Calculated properties

According to r²SCAN+rVV10, Sc7CI12 [R3] has a Sc–C nearest-neighbor distance of 2.29 Å and a Sc–I nearest-neighbor distance of 2.85 Å.
At the r2SCAN level, the cesium cadmium fluoride Cs3Cd4F12 [Im-3m] shows a Cd–F nearest-neighbor distance of 2.21 Å and a Cs–F nearest-neighbor distance of 3.05 Å.